Simulation summary

crystal & symmetry & method & remark & hole effective mass (harmonic mean over directions) [mₑ] \\
\hline
InSeH & Pm & LDA & doubtful: it relaxed to a cell whose proportions differ from the given one's by over 8% & 1.043 \\
Ba1 Ca1 S1 Te1 & No. 11 & GLLB-SC & - & 0.563 \\